Simulation summary

CaCo2O4 (Pmmn), partner: Pd(001) by r2SCAN+rVV10 -> interfacial adhesion work W_adh with Pd(001) at the r²SCAN+rVV10 level 2.07 J/m², r2SCAN+rVV10 wetting ratio with Pd(001) 0.49, r2SCAN+rVV10 interfacial energy with Pd(001) 2.43 J/m²